DFT results

r2SCAN run on Pd2SbTe3 in P-3, Nb_Sb, 1 in 6 finished: density of states within about 0.4 eV of the Fermi level = 0.497 states/eV per atom
PBEsol run on Y2CuZnAs2O2 in P-4m2, neutral Cu-on-Y antisite, 32-atom cell finished: density of states within about 0.4 eV of the Fermi level = 0.324 states/eV per atom
r2SCAN run on L12 CrNi3, Mo_Cr, 1 in 8 finished: density of states within about 0.4 eV of the Fermi level = 1.136 states/eV per atom, spin polarisation near the Fermi level = 56.75 %, net spin moment of the cell = 17.09 μB, largest spin moment on one atom = 2.772 μB
M11-L run on La4Ge3 in I-43d, V_La^0, 28-atom cell (remark: doubtful) finished: density of states within about 0.4 eV of the Fermi level = 0.753 states/eV per atom
LDA run on NbW2Pt2Si6 in Cm finished: density of states within about 0.4 eV of the Fermi level = 0.453 states/eV per atom
HSE06 run on CaScSb in P4/nmm, Sc_Ca^0, 24-atom cell finished: density of states within about 0.4 eV of the Fermi level = 0.543 states/eV per atom
MVS run on La2Pt3AuAl4 in P-4m2, neutral Au vacancy, 40-atom cell finished: density of states within about 0.4 eV of the Fermi level = 0.642 states/eV per atom
AM05 run on Ag5Ge2O6 in P-31m, Ge_Ag^0 (10-fold site), 39-atom cell finished: density of states within about 0.4 eV of the Fermi level = 0.179 states/eV per atom